First-principles data

Q: What does PBEsol give for Cr₅Ir (P4/mmm) ((001)-plane biaxial strain: +3%, cell clamped out of plane) (remark: doubtful)?
A: The calculated band gap is 0.0 eV.

Task: estimate the PET-OMAD-S+D3(BJ) (machine-learned potential) result for C₁₆H₆N₄O₄ (P2₁) (at p = 6 GPa).
Answer: lowest optical phonon at the zone centre (negative if imaginary) 34.27 cm⁻¹

Task: estimate the SG4 result for RbInBiH (P3m1) (fixed RbGaBiH cell).
Answer: bulk modulus 31 GPa

Task: estimate the vdW-DF2 result for ordered W₀.₅Mo₀.₅S₀.₅Se₁.₅ (P2₁/m) (at p = 1.5 GPa) (remark: doubtful).
Answer: electron effective mass 0.80 electron masses

Q: What does PBEsol give for CoCuP (F4̄3m) (fixed CoCuAs cell)?
A: The density of states within about 0.2 eV of the Fermi level is 0.929 states/eV per atom, the mean Fermi velocity is 4.024 10⁵ m/s, the shear modulus (Hill average) is 46.29 GPa, the Young's modulus (Hill average) is 119.7 GPa, the elastic constant C11 is 147.2 GPa and the elastic constant C12 is 70.91 GPa.

Task: estimate the MS2 result for InTaO₄ (P2₁2₁2) (remark: doubtful: it includes the strain energy of another functional's geometry).
Answer: energy relative to the P2/c order 77.73 meV/atom

Task: estimate the TPSS result for ordered In₀.₁Ga₀.₁Al₀.₈As₀.₄P₀.₆ (Pm) (remark: doubtful).
Answer: electron effective mass 0.34 electron masses

Task: estimate the PET-MAD-S 1.6 (machine-learned potential) result for Ta₅Ir₄Pd (P4/mmm).
Answer: formation energy -0.6 eV per atom

Q: What does LDA give for Bi₃SbO₂S₄ (Cm) (at p = 3 GPa)?
A: The calculated band gap is 1.0 eV.

Task: estimate the GW (G0W0@r2SCAN) result for C₂₀H₁₇ClN₂O₄ (P1) (at p = 4 GPa).
Answer: calculated band gap 5.2 eV

Q: What does PET-OMAD-S (machine-learned potential) give for Nb3Mo3PbGe (R3)?
A: The elastic constant C44 is 92.02 GPa, the Poisson's ratio (Hill average) is 0.308, the longitudinal speed of sound in a polycrystal is 5.315 km/s, the transverse speed of sound in a polycrystal is 2.802 km/s and the elastic Debye temperature is 364.5 K.

Task: estimate the r²SCAN result for LaPd₂Ga (P6₃/mmc).
Answer: volume 21 Å³ per atom

Q: What does MS-B86bl give for Pt₅Au (P4/mmm)?
A: The formation energy is 0.0 eV per atom.

Task: estimate the PET-OMat-S (machine-learned potential) result for Y₂Co₄Si₃P (P4mm).
Answer: formation energy -0.9 eV per atom

Q: What does PBEsol give for ZnIn₄P₄Te (R3m)?
A: The hole mass (harmonic mean over directions) is 0.132 m_e.

Q: What does PBEsol give for NbTa5Mo6 (Immm) (on the lattice of NbW5Mo6)?
A: The calculated band gap is 0.0 eV.

Q: What does OFR2 give for Lu₂Mo₂C₃ (C2/m) (+0.75% biaxial strain parallel to (001))?
A: The calculated band gap is 0.0 eV.

Task: estimate the r²SCAN result for TiCoCuAl (F4̄3m).
Answer: lattice constant a 5.879 Å, density 6.450 g/cm³ and mean distance to the nearest neighbour 2.546 Å

Q: What does r²SCAN give for Zr₃Pd₂Ni₂P₄ (Pm)?
A: The formation energy is -1.1 eV per atom.

Task: estimate the PBEsol result for Sr₄AuHg₃ (Pmm2) (remark: doubtful: it relaxed to a cell whose proportions differ from the given one's by over 8%; without LO-TO splitting).
Answer: highest zone-center phonon 120 cm⁻¹

Task: estimate the SevenNet-l3i5 (machine-learned potential) result for Li₃VS₃Te (R3m).
Answer: bulk modulus 15 GPa

Task: estimate the PBEsol result for ordered Ba₀.₅Sr₀.₅TaO₃ (P4/mmm).
Answer: volume 13 Å³ per atom

Q: What does PET-MAD-S 1.6 (machine-learned potential) give for Ra₂SrAl₂As₄ (C2/m)?
A: The lowest optical phonon at the zone centre (negative if imaginary) is 38.76 cm⁻¹.

Q: What does HSE06 give for W₂MoSiC₄ (P3m1) (-1% biaxial strain parallel to (0001))?
A: The density of states within about 0.4 eV of the Fermi level is 0.379 states/eV per atom.